First-principles data

## Ba2Cu(AsO4)2 (#2)
DFT (r2SCAN) results
elastic constant (C11): 103 GPa
elastic constant (C12): 35.3 GPa
elastic constant (C13): 49.3 GPa
elastic constant (C22): 105 GPa
elastic constant (C23): 43.2 GPa
elastic constant (C33): 91.2 GPa

## CrCoIr2 (#63)
DFT (r2SCAN) results
elastic constant (C11): 398 GPa
elastic constant (C12): 172 GPa
elastic constant (C13): 107 GPa
elastic constant (C22): 439 GPa
elastic constant (C23): 141 GPa
elastic constant (C33): 432 GPa

## CrVMo2O6 (R3)
r2SCAN+U results
elastic constant (C11): 304 GPa
elastic constant (C12): 153 GPa
elastic constant (C13): 170 GPa
elastic constant (C33): 290 GPa
elastic constant (C44): 110 GPa
elastic constant (C14): -11.4 GPa

## ZrAgZnSn (#47)
DFT (r2SCAN) results
elastic constant (C44): 60.5 GPa
elastic constant (C55): 55.1 GPa
elastic constant (C66): 73.4 GPa